DFT results

baddeleyite (ZrO2), Y_Zr–Cl_O, charge +1, spin 1/2, on the O site with 3 Zr at a mean 2.09 Å, about C1 symmetry, nucleus: Zr with 6 O at 2.04 to 2.23 Å and 1 Cl at 2.57 Å, 4.92 Å from the atom with the most spin
functional: DD-PBE0 on HSE06 geometries
remark: this charge is never the stable one
CQ(⁹¹Zr): -42.3 MHz
net spin within the atom's Voronoi cell: 0.015 electrons